Calculations on tetragonal SrRu2GeP (I4mm, #107) with BEEF-vdW yield an elastic stiffness c33 of 76.03 GPa, an elastic stiffness c44 of 54.95 GPa and a VRH Poisson's ratio of 0.202. Calculations on hexagonal HfZrB4 (P6/mmm, #191) with PBEsol yield an elastic stiffness c33 of 463.5 GPa, an elastic stiffness c44 of 270.4 GPa, a VRH Poisson's ratio of 0.133, a longitudinal sound speed in the polycrystalline material of 8.195 km/s, an isotropic aggregate V_S of 5.330 km/s and a θ_D from the mean sound velocity of 810.4 K. Calculations on CsKMg2As2 (P4mm) with PBEsol yield an elastic stiffness c33 of 23.62 GPa, an elastic stiffness c44 of 9.59 GPa, a VRH Poisson's ratio of 0.220, a longitudinal sound speed in the polycrystalline material of 3.418 km/s, an isotropic aggregate V_S of 2.047 km/s and a θ_D from the mean sound velocity of 220.2 K. With PBEsol, we obtain for VPt3Zn2 (P4/mmm) an elastic stiffness c33 of 286.0 GPa, an elastic stiffness c44 of 98.43 GPa, a VRH Poisson's ratio of 0.316, a longitudinal sound speed in the polycrystalline material of 4.726 km/s, an isotropic aggregate V_S of 2.452 km/s and a θ_D from the mean sound velocity of 339.6 K. With PBEsol, we obtain for hexagonal Ir2B3 (P63/mmc, #194) an elastic stiffness c33 of 821.0 GPa, an elastic stiffness c44 of 130.5 GPa, a VRH Poisson's ratio of 0.329, a longitudinal sound speed in the polycrystalline material of 5.810 km/s, an isotropic aggregate V_S of 2.934 km/s and a θ_D from the mean sound velocity of 454.1 K. With PBEsol, we obtain for tetragonal Ta2NbSi2 (P4/mbm, #127) an elastic stiffness c33 of 310.7 GPa, an elastic stiffness c44 of 147.2 GPa, a maximum zone-centre vibrational frequency of the computational cell of 471.1 cm⁻¹, a ΔE_mix vs. P4/mbm Nb3Si2 and P4/mbm Ta3Si2 of 15.74 meV per atom, a VRH Poisson's ratio of 0.266 and a longitudinal sound speed in the polycrystalline material of 5.885 km/s. With PBEsol, we obtain for tetragonal In2GaAl2Sb5 (I-4m2, #119) an elastic stiffness c33 of 71.62 GPa, an elastic stiffness c44 of 32.09 GPa, a VRH Poisson's ratio of 0.278, a hardness (Vickers, empirical estimate) of 3.842 GPa, a longitudinal sound speed in the polycrystalline material of 4.019 km/s and an isotropic aggregate V_S of 2.229 km/s. Calculations on trigonal SrLaZn2Si2 (P-3m1, #164) with PBEsol yield an elastic stiffness c33 of 93.31 GPa, an elastic stiffness c44 of 43.57 GPa, a VRH Poisson's ratio of 0.207, a longitudinal sound speed in the polycrystalline material of 5.084 km/s, an isotropic aggregate V_S of 3.090 km/s and a θ_D from the mean sound velocity of 360.5 K. With PBEsol, we obtain for hexagonal AuCuGa2O4 (P-6m2, #187) an elastic stiffness c33 of 476.0 GPa, an elastic stiffness c44 of 29.75 GPa, a VRH Poisson's ratio of 0.343, a longitudinal sound speed in the polycrystalline material of 5.473 km/s, an isotropic aggregate V_S of 2.679 km/s and a θ_D from the mean sound velocity of 397.6 K. Calculations on Ti5CuAl4 (P4/mmm) with PBEsol yield an elastic stiffness c33 of 178.4 GPa, an elastic stiffness c44 of 114.2 GPa, a VRH Poisson's ratio of 0.261, a longitudinal sound speed in the polycrystalline material of 7.003 km/s, an isotropic aggregate V_S of 3.980 km/s and a θ_D from the mean sound velocity of 530.1 K. Calculations on trigonal K3ScTa2O9 (P-3m1, #164) with PBEsol yield an elastic stiffness c33 of 236.8 GPa, an elastic stiffness c44 of 106.5 GPa and a VRH Poisson's ratio of 0.260. Calculations on tetragonal Zr6PdIn (I4/mmm, #139) with PBEsol yield an elastic stiffness c33 of 156.3 GPa, an elastic stiffness c44 of 64.23 GPa, a VRH Poisson's ratio of 0.339, a longitudinal sound speed in the polycrystalline material of 4.632 km/s, an isotropic aggregate V_S of 2.288 km/s and a θ_D from the mean sound velocity of 277.1 K. With r2SCAN, we obtain for tetragonal Zr4WGe3 (I4/mcm, #140) an elastic stiffness c33 of 292.5 GPa, an elastic stiffness c44 of 51.26 GPa, a VRH Poisson's ratio of 0.281, a longitudinal sound speed in the polycrystalline material of 5.469 km/s, an isotropic aggregate V_S of 3.020 km/s and a θ_D from the mean sound velocity of 379.2 K. Calculations on PdRhNi2AsP (P4mm) with r2SCAN yield an elastic stiffness c33 of 346.8 GPa, an elastic stiffness c44 of 26.95 GPa, a ΔE_mix vs. P4mm Rh2Ni2AsP and P4mm Pd2Ni2AsP of 10.90 meV per atom and a VRH Poisson's ratio of 0.408. Calculations on trigonal CsPbTlBr6 (P312, #149) with PBEsol yield an elastic stiffness c33 of 8.32 GPa, an elastic stiffness c44 of 4.50 GPa, a VRH Poisson's ratio of 0.370, a longitudinal sound speed in the polycrystalline material of 1.743 km/s, an isotropic aggregate V_S of 0.791 km/s and a θ_D from the mean sound velocity of 76.21 K. Calculations on SrIr2As2 (I4/mmm) with PBEsol yield an elastic stiffness c33 of 107.9 GPa, an elastic stiffness c44 of 3.29 GPa and a VRH Poisson's ratio of 0.390.